At the r2SCAN+SOC level, InGaAs2 (space group R-3m) (remark: doubtful: it includes the strain energy of another functional's geometry) shows a formation energy per atom of -0.09 eV per atom.
According to r2SCAN, ZrWN2 (space group P-3m1) has a formation energy per atom of -0.86 eV per atom.
At the PBEsol level, HfTaTi2Si4 (space group Pmmm) shows a formation energy per atom of -0.49 eV per atom.
At the PBE level, Ag2HfWS6 (space group R3) shows a formation energy per atom of -0.50 eV per atom.
According to PET-OMat-S (machine-learned potential), SnSi2C3 (space group Cm) has a formation energy per atom of 0.21 eV per atom.
According to SevenNet-l3i5 (machine-learned potential), Ni9GaAl2 (space group P4/mmm) has a formation energy per atom of -0.41 eV per atom.
According to PBE, L21 Ru2FeSi (remark: doubtful) has a formation energy per atom of -0.34 eV per atom.
At the PBE level, MgCd4O5 (space group R3m) shows a formation energy per atom of -1.28 eV per atom.
At the rSCAN level, Ta4HfNbC2N4 (space group P3m1) (remark: doubtful: it includes the strain energy of another functional's geometry) shows a formation energy per atom of -1.02 eV per atom.
At the optB88-vdW level, HfSn2S3Se3 (space group Cm) shows a formation energy per atom of -0.74 eV per atom.
According to rev-vdW-DF2, ZnGe2SnTe5 (space group P3m1) has a formation energy per atom of -0.13 eV per atom.
According to PBEsol, La3Hg (space group I4/mmm) has a formation energy per atom of -0.25 eV per atom.
At the SevenNet-l3i5 (machine-learned potential) level, CoCuAl (space group Pm) shows a formation energy per atom of -0.20 eV per atom.
According to PBE, HfTiNi6 (space group P-6m2) has a formation energy per atom of -0.48 eV per atom.
At the r2SCAN+D4 level, BiSbSe3 (space group Pnma) shows a formation energy per atom of -0.36 eV per atom.
At the r2SCAN level, Ir3NiSi8 (space group Pmmm) (remark: doubtful: it includes the strain energy of another functional's geometry) shows a formation energy per atom of -0.50 eV per atom.
At the MS2 level, CdScS2Cl (space group P2/m) (remark: doubtful: it includes the strain energy of another functional's geometry) shows a formation energy per atom of -1.23 eV per atom.
According to PET-OMAD-S (machine-learned potential), W3MoTe8 (space group P-6m2) (remark: doubtful: it includes the strain energy of another functional's geometry) has a formation energy per atom of -0.10 eV per atom.
According to PBE, SmTiO2S (space group P4/mmm) has a formation energy per atom of -2.50 eV per atom.
According to PBE+D3(BJ), TaReSSe3 (space group P3m1) has a formation energy per atom of -0.58 eV per atom.
At the PET-OMat-S (machine-learned potential) level, Ga3NPAs (space group P3m1) shows a formation energy per atom of -0.17 eV per atom.
At the LDA level, Ti4AlInN2 (space group P-6m2) shows a formation energy per atom of -1.43 eV per atom.
According to PW91, an atomically thin sheet of Zr2Sn2Te3Se5 (remark: doubtful: it includes the strain energy of another functional's geometry) has a formation energy per atom of -0.69 eV per atom.
At the revPBE level, CoNi3Ge2Si2 (space group Pm) (remark: doubtful: it includes the strain energy of another functional's geometry) shows a formation energy per atom of -0.35 eV per atom.
At the PET-OMat-S (machine-learned potential) level, Zr2TiNiSi4 (space group Pm) shows a formation energy per atom of -0.62 eV per atom.
At the LDA level, TaSnSe4 (space group P-3m1) (remark: doubtful: it includes the strain energy of another functional's geometry) shows a formation energy per atom of -0.42 eV per atom.
At the rSCAN level, SbGaAs2 (space group R3m) shows a formation energy per atom of -0.04 eV per atom.
At the PBE level, LaAl6 (space group P4/nbm) (remark: doubtful: it includes the strain energy of another functional's geometry) shows a formation energy per atom of -0.21 eV per atom.
According to PBE, Co2Ag2Cd9 (space group Fmm2) has a formation energy per atom of 0.13 eV per atom.
At the PET-OMat-S (machine-learned potential) level, Ge6S3Se2Te (space group P2/m) shows a formation energy per atom of -0.14 eV per atom.
At the PBE level, MnNbS4 (space group Amm2) (remark: doubtful: it includes the strain energy of another functional's geometry) shows a formation energy per atom of -0.80 eV per atom.
At the PW91 level, CoAg3 (space group Pmm2) (remark: doubtful: it includes the strain energy of another functional's geometry) shows a formation energy per atom of 0.37 eV per atom.